First-principles data

| formula | symmetry | case | functional | remark | surface energy [J m⁻²] |
|---|---|---|---|---|---|
| orthorhombic B4V3 | Immm, #71 | (100) slab, 4.4 Å slab | MACE-MPA-0 (machine-learned potential) | - | 3.64 |
| trigonal C3Hf2Zr | P-3m1, #164 | (10-10) slab, 11.4 Å slab | PBE | - | 3.85 |
| orthorhombic Mo2Si6W | C222, #21 | (001) slab, 13.2 Å slab | MS2 | doubtful: it includes the strain energy of another functional's geometry | 2.21 |
| FeMoSi2 | P21 | (001) surface, 4.7 Å film | r2SCAN | doubtful: it includes the strain energy of another functional's geometry | 2.23 |
| Pb5SSe2Te2 | R3m | (11-20) surface, 6.6 Å film | PW91 | doubtful: it includes the strain energy of another functional's geometry | 0.47 |
| rhombohedral Cd2HgS5Zn2 | R3m, #160 | (11-20) slab, 8.0 Å slab | PBEsol | - | 0.33 |
| K3Na2Cl5 | Immm | (010) surface, 12.1 Å film | MACE-MPA-0+D3(BJ) (machine-learned potential) | - | 0.24 |
| BaCO3 | Pnma | (001) surface, 4.4 Å film | PBE+D3(BJ) | - | 0.62 |
| Ca4ZnO5 | I4/m | (110) surface, 15.9 Å film | rigid-ion Morse (force field) | - | 1.25 |
| cubic GeTe | Fm-3m | (100) surface, 6.0 Å film | r2SCAN | doubtful: it includes the strain energy of another functional's geometry | 0.11 |
| MnNiTe2 | R-3m | (11-20) surface, 7.6 Å film | PBEsol | - | 0.67 |
| trigonal S3SeZn4 | P3m1, #156 | (11-20) slab, 5.7 Å slab | r2SCAN | - | 0.48 |
| monoclinic N5Sc4Y | C2/m, #12 | (100) slab, 18.8 Å slab | rev-vdW-DF2 | doubtful: it includes the strain energy of another functional's geometry | 3.12 |
| cubic Au2KRb | Fm-3m, #225 | (110) slab, 5.8 Å slab | PET-MAD-S 1.6 (machine-learned potential) | - | 0.22 |
| orthorhombic HfSi4Ti | Amm2, #38 | (010) slab, 5.4 Å slab | PBE | - | 1.99 |
| cubic EuZn3 | Fm-3m, #225 | (110) slab, 7.0 Å slab | PBEsol | - | 0.92 |
| HfZrSe4 | R-3m | (11-20) surface, 5.0 Å film | MACE-MPA-0 (machine-learned potential) | - | -0.03 |
| trigonal C2PdRb2 | P-3m1, #164 | (11-20) slab, 10.7 Å slab | LDA | doubtful: it includes the strain energy of another functional's geometry | 0.35 |
| rhombohedral MoNaO2 | R-3m, #166 | (11-20) slab, 5.7 Å slab | PBEsol | - | 0.98 |
| orthorhombic AlCo2IrTi2 | Amm2, #38 | (010) slab, 7.5 Å slab | PET-OMat-S (machine-learned potential) | - | 2.01 |
| LiZrNbCu | Pmm2 | (010) surface, 19.5 Å film | r2SCAN | doubtful: it includes the strain energy of another functional's geometry | 1.44 |
| r-Al2Ti | - | (001) slab, 6.1 Å slab | r²SCAN+rVV10 | doubtful: it includes the strain energy of another functional's geometry | 1.89 |
| tetragonal Be3Ni | I4/mmm, #139 | (100) slab, 4.7 Å slab | r2SCAN | doubtful: it includes the strain energy of another functional's geometry | 2.50 |
| rhombohedral CdPbSSe | R3m, #160 | (11-20) slab, 8.0 Å slab | r2SCAN | doubtful: it includes the strain energy of another functional's geometry | 0.20 |